Heusler Ru2CrGe, (111) face, top layer a half layer of Ge, then Ru; r2SCAN; atom-projected moment m of the Cr atoms closest to the surface 2.36 Bohr magnetons